Simulation summary

Mg<sub>4</sub>Ag<sub>6</sub>InHg (space group #11), 2/2 superlattice
functional: r²SCAN
density of states within about 0.4 eV of the Fermi level: 0.236 states/eV per atom

ordered W<sub>0.5</sub>Mo<sub>0.5</sub>Rh (space group #123)
functional: rSCAN
density of states within about 0.4 eV of the Fermi level: 0.570 states/eV per atom